Calculated properties

Task: estimate the DFT (r2SCAN) result for LaRhAuGe$_2$ (P4/nmm) (remark: metallic, and in good metals electrons carry most of the heat).
Answer: Pugh ratio (K/G) 3.03, longitudinal wave speed c$_L$ 4.23 km/s, transverse wave speed c$_T$ 2.02 km/s, average sound speed v$_{avg}$ 2.27 km/s, T$_D$ 250 K and κ$_{ph}$,min 0.63 W m-1 K-1

Q: What does r2SCAN+U give for Li4MnNb2WO12 (P1)?
A: The conduction-band effective mass is 1.10 m₀.

Task: estimate the r2SCAN+U result for MgAlCrO$_4$ (Imma).
Answer: bulk elastic modulus 193 GPa

Task: estimate the r2SCAN+rVV10 result for Fr$_2$TeBr$_4$Cl$_2$ (I4/mmm).
Answer: Pugh ratio (K/G) 1.79, longitudinal wave speed c$_L$ 2.25 km/s, transverse wave speed c$_T$ 1.27 km/s, average sound speed v$_{avg}$ 1.41 km/s, T$_D$ 128 K and κ$_{ph}$,min 0.25 W m-1 K-1